{"formula": "4H-SiC", "case": "Ti at an interstitial site (Tiᵢ), M_tot = 0 μ_B at q = +4, M_tot = 1 μ_B at q = +3", "xc": "DD-r²SCAN", "remark": "an unsure charge correction; such values missed their lab check", "lattice relaxation energy in charge state +4, starting from the relaxed structure of charge state +3 [eV]": 0.45, "Huang–Rhys factor for lattice relaxation after the charge-state change +3 → +4, evaluated in charge state +4": 8.2, "ħΩ (charge +4, +4/+3 configuration coordinate) [meV]": 48, "lattice relaxation energy in charge state +3, starting from the relaxed structure of charge state +4 [eV]": 0.47, "Huang–Rhys factor for lattice relaxation after the charge-state change +4 → +3, evaluated in charge state +3": 8.3, "ħΩ (charge +3, +4/+3 configuration coordinate) [meV]": 50}